Simulation summary

We ran Boltzmann equation in r2SCAN on orthorhombic Hf₃NPt in Cmcm and found that its r2SCAN BTE coherent share of κ_lat at 300 K is 1.80 % and its average phonon linewidth-to-frequency ratio at 300 K from the Boltzmann transport equation with r2SCAN is 0.75 %. We ran Boltzmann equation in r2SCAN on CuZn2AlTe4 in I-42m and found that its r2SCAN BTE coherent share of κ_lat at 300 K is 1.00 %, its max/min LTC anisotropy at 300 K (DFT-r2SCAN + BTE) is 1.01, its worst-direction phonon thermal conductivity k_ph at 300 K (Boltzmann transport, r2SCAN) is 11.22 W m-1 K-1, its average frequency-normalised phonon broadening at 300 K at the r2SCAN level is 1.0 % and its mean phonon thermal conductivity at 300 K calculated with the r2SCAN functional is 11.26 W m-1 K-1. As measured, ZnO (P63mc) has a thermal conductivity of 54 W/(m K) (hexagonal, 300 K, mean over crystal axes). When wurtzite zinc monoxide is calculated with Boltzmann equation in r2SCAN, the r2SCAN BTE coherent share of κ_lat at 300 K is 0.20 %, the max/min LTC anisotropy at 300 K (DFT-r2SCAN + BTE) is 1.14, the worst-direction phonon thermal conductivity k_ph at 300 K (Boltzmann transport, r2SCAN) is 46.45 W m-1 K-1, the average phonon linewidth-to-frequency ratio at 300 K from the Boltzmann transport equation with r2SCAN is 0.77 % and the mean phonon thermal conductivity at 300 K calculated with the r2SCAN functional is 48.6 W m-1 K-1. We ran Boltzmann equation in r2SCAN on monoclinic CdCu₂SSnTe₃ in Cm and found that its r2SCAN BTE coherent share of κ_lat at 300 K is 1.82 %, its max/min LTC anisotropy at 300 K (DFT-r2SCAN + BTE) is 1.30, its worst-direction phonon thermal conductivity k_ph at 300 K (Boltzmann transport, r2SCAN) is 3.38 W m-1 K-1, its average phonon linewidth-to-frequency ratio at 300 K from the Boltzmann transport equation with r2SCAN is 2.25 % and its average κ_L at 300 K (BTE, r2SCAN) is 3.90 W m-1 K-1. When trigonal STeW in P-3m1 is calculated with Boltzmann equation in r2SCAN+rVV10, the r2SCAN BTE coherent share of κ_lat at 300 K is 0.08 %, the max/min LTC anisotropy at 300 K (DFT-r2SCAN + BTE) is 44.96, the worst-direction phonon thermal conductivity k_ph at 300 K (Boltzmann transport, r2SCAN) is 0.93 W m-1 K-1, the average phonon linewidth-to-frequency ratio at 300 K from the Boltzmann transport equation with r2SCAN is 0.24 % and the average κ_L at 300 K (BTE, r2SCAN) is 28.19 W m-1 K-1. When δ-strontium metasilicate is calculated with Boltzmann equation in r2SCAN, the r2SCAN BTE coherent share of κ_lat at 300 K is 12.87 %, the max/min LTC anisotropy at 300 K (DFT-r2SCAN + BTE) is 1.71, the lattice thermal conductivity along the least conductive direction at 300 K (r2SCAN) is 1.84 W m-1 K-1, the average phonon linewidth-to-frequency ratio at 300 K from the Boltzmann transport equation with r2SCAN is 2.16 % and the average κ_L at 300 K (BTE, r2SCAN) is 2.43 W m-1 K-1. In the lab, Cu2S3Si (Cmc21) shows a thermal conductivity of 2.3 W/(m K) (high-temperature allotrope, polycrystal, 298 K). We ran Boltzmann equation in r2SCAN on orthorhombic Cu₂S₃Si in Cmc2₁ and found that its r2SCAN BTE coherent share of κ_lat at 300 K is 2.05 %, its max/min LTC anisotropy at 300 K (DFT-r2SCAN + BTE) is 1.09, its worst-direction phonon thermal conductivity k_ph at 300 K (Boltzmann transport, r2SCAN) is 5.39 W m-1 K-1, its average phonon linewidth-to-frequency ratio at 300 K from the Boltzmann transport equation with r2SCAN is 3.06 % and its average κ_L at 300 K (BTE, r2SCAN) is 5.65 W m-1 K-1. We ran Boltzmann equation in r2SCAN+rVV10 on tetragonal ordered Mg₀.₂₅Zn₀.₇₅Se in I-42m and found that its r2SCAN BTE coherent share of κ_lat at 300 K is 1.02 %, its max/min LTC anisotropy at 300 K (DFT-r2SCAN + BTE) is 1.01, its worst-direction phonon thermal conductivity k_ph at 300 K (Boltzmann transport, r2SCAN) is 13.00 W m-1 K-1, its mode-averaged phonon linewidth normalized by frequency at 300 K in r2SCAN with van der Waals corrections is 0.9 % and its average κ_L at 300 K (BTE, r2SCAN) is 13.06 W m-1 K-1. As measured, MgSiO3 (enstatite, Pbca) has a thermal conductivity of 4.34 W/(m K) (293 K). We ran Boltzmann equation in r2SCAN on high-temperature clinoenstatite (MgSiO3) in C2/c and found that its r2SCAN BTE coherent share of κ_lat at 300 K is 7.44 %, its max/min LTC anisotropy at 300 K (DFT-r2SCAN + BTE) is 1.93, its lattice thermal conductivity along the least conductive direction at 300 K (r2SCAN) is 6.26 W m-1 K-1, its average phonon linewidth-to-frequency ratio at 300 K from the Boltzmann transport equation with r2SCAN is 1.50 % and its average κ_L at 300 K (BTE, r2SCAN) is 8.42 W m-1 K-1. We ran Boltzmann equation in r2SCAN on orthorhombic N₈Si₆Sr in Imm2 and found that its r2SCAN BTE coherent share of κ_lat at 300 K is 2.64 %, its max/min LTC anisotropy at 300 K (DFT-r2SCAN + BTE) is 1.49, its worst-direction phonon thermal conductivity k_ph at 300 K (Boltzmann transport, r2SCAN) is 11.54 W m-1 K-1, its average phonon linewidth-to-frequency ratio at 300 K from the Boltzmann transport equation with r2SCAN is 0.88 % and its mean phonon thermal conductivity at 300 K calculated with the r2SCAN functional is 14.0 W m-1 K-1. When monoclinic Cu₂HgIn₂S₅ in Cm is calculated with Boltzmann equation in r2SCAN, the r2SCAN BTE coherent share of κ_lat at 300 K is 7.53 % and the average phonon linewidth-to-frequency ratio at 300 K from the Boltzmann transport equation with r2SCAN is 3.39 %. When Ge2Te3 in P-31m is calculated with Boltzmann equation in r2SCAN+D4, the r2SCAN BTE coherent share of κ_lat at 300 K is 6.25 % and the mode-averaged phonon linewidth normalized by frequency at 300 K in r2SCAN with van der Waals corrections is 2.8 %. When Sm3MnGaS7 in P63 is calculated with Boltzmann equation in r2SCAN, the r2SCAN BTE coherent share of κ_lat at 300 K is 12.00 % and the average phonon linewidth-to-frequency ratio at 300 K from the Boltzmann transport equation with r2SCAN is 2.40 %. We ran Boltzmann equation in r2SCAN on cobalt(II) aluminate spinel and found that its r2SCAN BTE coherent share of κ_lat at 300 K is 3.21 % and its average frequency-normalised phonon broadening at 300 K at the r2SCAN level is 0.8 %. When GdV2O4 in I41/amd is calculated with Boltzmann equation in r2SCAN, the r2SCAN BTE coherent share of κ_lat at 300 K is 5.36 % and the average phonon linewidth-to-frequency ratio at 300 K from the Boltzmann transport equation with r2SCAN is 1.45 %. We ran Boltzmann equation in r2SCAN+rVV10 on orthorhombic K₂Se₂Zn in Ibam and found that its r2SCAN BTE coherent share of κ_lat at 300 K is 9.56 %, its max/min LTC anisotropy at 300 K (DFT-r2SCAN + BTE) is 1.94, its worst-direction phonon thermal conductivity k_ph at 300 K (Boltzmann transport, r2SCAN) is 1.00 W m-1 K-1, its average phonon linewidth-to-frequency ratio at 300 K from the Boltzmann transport equation with r2SCAN is 2.91 % and its average κ_L at 300 K (BTE, r2SCAN) is 1.40 W m-1 K-1.